First-principles data

In$_{2}$AlAs$_{3}$ in P3m1, No. 156, at the lattice parameters of In$_{2}$AlP$_{3}$ by rMGGAC → calculated E$_{gap}$ 1.6 eV